| formula | space group | theory | cell parameter a [Å] | lattice parameter b [Å] | unit-cell edge length c [Å] | density [g/cm³] | average nearest-neighbor distance [Å] | conventional unit-cell parameter β [degrees] |
|---|---|---|---|---|---|---|---|---|
| monoclinic Sr2CN2ClBr | Cm | HSE06 | 9.783 | 4.310 | 7.484 | 3.508 | 2.152 | 97.26 |